First-principles data

formula & system & functional & remark & most stable charge state from the VBM to the CBM of 4H-SiC [e] \\
\hline
an O vacancy with added S near the interface of SiO2 on the polar faces of 4H-SiC & 0.9 Å into the amorphous SiO2 from interface 1, the Si face, (0001), of 4H-SiC against SiO2 & TASK & one site in one model; shallow levels aren't counted & 0.00 \\